{"formula": "(In, P) co-doped anatase TiO₂ (1 In_Ti + 1 P_Ti in 16 f.u.)", "case": "lowest arrangement found, stress-free, space group Pm, the ideal anatase cell's axes a ≤ b", "xc": "PBEsol on r²SCAN+rVV10 geometries", "remark": "not checked against measurements", "average BEC of P along a [e]": 3.69, "⟨Z*bb⟩ of P [e]": 4.84, "mean Z*cc(P) [e]": 4.61, "average BEC of O along a [e]": -3.16, "⟨Z*bb⟩ of O [e]": -2.89, "mean Z*cc(O) [e]": -2.60}
{"formula": "cubic yttria", "sg": "Ia-3", "case": "silicon atom occupying an yttrium lattice site paired with a hafnium atom occupying an yttrium lattice site, charge 0, C1 symmetry, local vibrational mode: the highest of 3", "xc": "r²SCAN", "remark": "its lab check passed, but had no case like this", "harmonic frequency ω [cm⁻¹]": 758, "wavenumber ν̃ in the harmonic approximation (Si-30 replacing Si-28 on the defect's Si site) [cm⁻¹]": 748, "harmonic frequency ω with an O atom 1.70 Å away from the defect's Si labeled as ¹⁸O instead of ¹⁶O [cm⁻¹]": 745}
{"formula": "bilayer of BiTeI (I-Bi-Te from the bottom) on BiTeI (Te-Bi-I from the bottom) with its upper layer shifted 5/12 of the cell's long diagonal from AbC CaB stacking", "case": "sites lettered from the bottom, anions in capitals, AbC AbC is at 1/3", "xc": "r²SCAN+rVV10", "remark": "not checked against measurements", "E − E(AbC AbC) [meV per unit cell]": 10.01, "d_int (distance between the layers' facing atomic planes) [Å]": 3.432}
{"formula": "a free-standing (111) film of 5 cation layers cut from cubic (Fm-3m) HfO2", "case": "with 2 × (O replaced by 2 F) on each face per 44 Å² cell", "xc": "LDA on r²SCAN+rVV10 geometries", "remark": "not checked against measurements; the film left that phase as it relaxed, and what it became depends on the search; the bare film was held to its symmetry", "oxygen-to-fluorine substitution energy of the bare film per O replaced by 2 F (reactant HF, byproduct H₂O, negative if favorable) [eV]": -2.281}
{"formula": "α-cristobalite SiO2(101) with 2.4 OSiMe3 and 2.4 OH per nm²", "case": "reaction O-H* + InMe3 → O-InMe2* + CH4 (first ligand exchange), 1.63 nm² cell", "xc": "r²SCAN+rVV10", "remark": "charges from the smooth valence density", "transition-state Bader charge of the reacting oxygen atom [e]": -1.48, "transition-state Bader charge of the reacting hydrogen atom [e]": 0.50, "transition-state Bader charge of the reacting indium atom [e]": 1.32, "transition-state Bader charge of the reacting carbon atom [e]": -0.55}
{"formula": "divanadium nitride", "sg": "P-31m", "case": "interstitial carbon diffusion, on the way C takes a site of N and pushes that atom out, in the fastest direction, along [001], under 1 bar each of CH4 and H2, as if the solution stayed dilute and no compound formed", "xc": "RPBE + harmonic transition-state theory on rescaled r²SCAN geometries and vibrations", "remark": "not checked against measurements; the lowest interstitial has a host atom off its site, which may take a high barrier to reach; in the undisturbed crystal it would dissolve less, bind to vacancies more strongly and perhaps move faster; one saddle of the network is mostly a move of host atoms, with an assumed prefactor", "log₁₀ of the permeability Φ (atoms m⁻¹ s⁻¹) at 100 °C": -20.4, "log₁₀ of the permeability Φ (atoms m⁻¹ s⁻¹) at 400 °C": 0.9}
{"formula": "Nb2N", "sg": "P-31m", "case": "Zn migration by the interstitial mechanism", "xc": "r²SCAN", "Bader charge on Zn at the saddle point [e]": -0.63, "magnetic moment of Zn at the transition state [μ_B]": 0, "defect relaxation volume in the saddle-point configuration [Å^3]": 14.4, "closest Zn-Nb contact in the saddle-point configuration [Å]": 2.23, "closest Zn-N contact in the saddle-point configuration [Å]": 2.72}
{"formula": "the gas-phase dissociative ionization e⁻ + SeMe(OSiMe3) → SeMe + OSiMe3⁺ (rearranged) + 2 e⁻", "xc": "B2GP-PLYP-D3(BJ)//ωB97X-D3(BJ)", "remark": "not checked against measurements", "reaction threshold energy from thermochemistry at 0 K [eV]": 8.73}